Crystal & Case & Theory & Remark & Result \\
\hline
gaseous Ge(iPr-amd)2 & iPr-amd: N,N'-diisopropylacetamidinato & PBE0-D3(BJ) & - & shortest centre–ligand Ge–N bond length 1.996 Å; longest Ge–N coordination distance at the Ge center 2.278 Å; intrinsic atomic orbital partial charge on the central germanium 0.55 e; Bader charge of the central Ge atom 1.18 e \\
gaseous Ge(NHMe)(NEtMe)⁻ & doublet, anion of: (ethylmethylamido)(methylamido)germanium & ωB97X-D3(BJ) & the ion is at best metastable & distance from the Ge centre to the nearest ligand N atom 1.936 Å; maximum Ge–N distance (central atom to ligand) 1.941 Å; bond angle ∠(N–Ge–N) 94 ° \\
gaseous Ge(NMe2)4⁺ & doublet, cation of: tetrakis(dimethylamino)germane & ωB97X-D3(BJ) & - & distance from the Ge centre to the nearest ligand N atom 1.797 Å; maximum Ge–N distance (central atom to ligand) 1.950 Å; smallest ∠(N–Ge–N) 98 °; largest angle subtended at Ge by two N atoms 125 ° \\